First-principles data

According to LAK, a neutral Ga vacancy (site 2 of 2) in Ga2O3 (Ia-3) (40-atom cell) has a M_tot per cell of 3 Bohr magnetons and a largest atomic spin magnetic moment of 0.303 Bohr magnetons. According to HSE06, Sb replacing In (6-fold site) in Pt2In3 intermetallic (P-3m1) (1 in every 18 substituted) (remark: doubtful: it includes the strain energy of another functional's geometry) has an energy of substitution of 1.0 eV. At the vdW-DF3-opt2 level, the (11-20) surface of Hf6CN2 (P-31m) (8.3 Å film) shows a work function φ of 3.7 eV. At the r2SCAN level, Sb5Se8 (F-43m) shows an a-axis length of 11.83 Å, a density of 4.977 g/cm3, a ⟨dNN⟩ of 2.698 Å and a separation of the closest pair of atoms of 2.603 Å. According to HISS, the (11-20) surface of MgPbSnS3 (P3m1) (4.0 Å film) has an EA of 2.5 eV. At the r2SCAN level, the (010) surface of AuSn4Sb3 (Pmn21) (8.0 Å film) shows an EA of 4.3 eV. According to PBEsol+DMFT, Fe replacing Mn in copper manganese telluride Cu4MnTe4 (I-42m) (1 in every 4 substituted) has a maximum long-time d-shell magnetic moment in the paramagnetic phase of 3.860 Bohr magnetons and a largest equal-time local magnetic moment of any d shell of 3.964 Bohr magnetons. According to LDA, SnWMoSeS5 (Cm) has a theoretical band-gap energy of 0.0 eV. According to HSE06, Sn substituting for Ga (5-fold site) in Fr2Ga3 (Fmmm) (1 in 18) (remark: doubtful: it includes the strain energy of another functional's geometry) has an energy of substitution of 0.4 eV. At the HSE06 level, the (101) surface of scheelite-type CaMoO4 (I41/a) (9.5 Å film) shows an ionization potential (IP) of 7.2 eV. At the PET-OMat-S (machine-learned potential) level, Li replacing Pd (4-fold site) in palladium silicide Pd2Si (P31m) (1 in every 18 substituted) shows an energy of substitution of 0.5 eV. According to PBEsol, K3HSe2O8 (C2/m) has a formation enthalpy of -1.3 eV atom⁻¹. According to PBEsol, PtNiCu2 intermetallic (P4mm) (remark: doubtful) has a total magnetic moment per atom of 0.1 μB per atom. According to HSE06+D3(BJ), a sheet of Al3B5N5P3 (Cm) (2 layers) has a CBM effective mass of 0.60 m_e. According to r2SCAN, a neutral Mo vacancy (site 4 of 4) in TaMo3 intermetallic (P4/mmm) (simulation box of 32 atoms) (remark: doubtful: the result may have an error that comes from the set-up or the analysis) has an average displacement of first-nearest-neighbor atoms away from the defect site of -0.019 Å. According to r2SCAN+rVV10, a neutral Fe-on-Ir antisite in Fe3Ir (Fm-3m) (32-atom cell) has a density of states within about 0.4 eV of the Fermi energy of 0.489 states/eV per atom, a spin polarization near EF of -29.48 %, a M_tot per cell of 77.23 Bohr magnetons and a largest atomic spin magnetic moment of 3.054 Bohr magnetons. According to HSE06, Mg replacing Bi (4-fold site) in LaPdBi2 intermetallic (C2/m) (1 in every 16 substituted) (remark: doubtful: it includes the strain energy of another functional's geometry) has an energy of substitution of 0.3 eV. According to PBEsol, Er replacing Sc in monoclinic wolframite ScNbO4 (1 in every 4 substituted) has a M_tot per cell of 3 Bohr magnetons and a largest atomic spin magnetic moment of 2.869 Bohr magnetons. At the PET-OMat-S (machine-learned potential) level, Hg replacing Al in Rh2CuAl intermetallic (P4/mmm) (1 in every 8 substituted) shows an energy of substitution of 3.3 eV. According to EAM (force field), ZrAu intermetallic (P4/mmm) has a V/N of 21 Å^3/atom. At the vdW-DF level, Au8InSn2 (C2/m) (remark: doubtful: it includes the strain energy of another functional's geometry) shows a formation enthalpy of 0.1 eV atom⁻¹. At the HSE06 level, Na6P2SbSe7 (R3m) (far pair) shows a theoretical largest energy gap near the Fermi level of 0.707 eV, a theoretical highest occupied to lowest unoccupied eigenvalue gap of 0.152 eV, a M_tot per cell of 2 Bohr magnetons and a largest atomic spin magnetic moment of 0.441 Bohr magnetons. According to r2SCAN, a neutral P vacancy (next to 3 Cu) in calcium gold copper phosphide Ca2AuCuP2 (P-6m2) (simulation box of 24 atoms) has a density of states within about 0.4 eV of the Fermi energy of 0.272 states/eV per atom. At the HSE06 level, Hg2Zn6SeS7 (Pm) (far pair) shows a shortest Se···Se pair distance d_min of 6.471 Å.